DFT results

With rev-vdW-DF2//r2SCAN+rVV10, we obtain for the etch step (*O)SiF3 + HF(g) + HF(g) → *OH + HF(g) + SiF4(g) (HF breaking the last Si-O back bond, with a second HF as the proton's relay; once the site has reacted with 2 HF) on α-cristobalite SiO2(101) with a surface fluorine density of 4.9 nm⁻² (1.63 nm² cell) (remark: r2SCAN+rVV10 missed its lab check on barriers) a saddle-point energy relative to the separated-reactant asymptote of 0.40 eV and an energy barrier for the back reaction from the adsorbed product complex of 1.05 eV. With PBEsol on HSE06 geometries, we obtain for the point defect Ir(Ga) in IGZO (P2/m) (Ga and Zn ordered in rows, charge +1, spin 1/2, about Cs symmetry, nucleus: Zn with 4 O at 1.95 to 2.05 Å, 3.45 Å from the atom with the most spin, mean of 2 alike) (remark: the isotropic part lacks core polarization) an isotropic part of the zinc-67 hyperfine coupling of 11.8 MHz and an axial component (A∥ − A_iso)/2 of the ⁶⁷Zn hyperfine tensor of 1.38 MHz.